Calculated properties

HSE06 hybrid DFT predicts that MgGd3O (R-3m) has a density of states N(E) averaged over approximately E_F ± 0.4 eV of 0.636 states/eV per atom and a maximum local spin moment of 7.126 μ_B.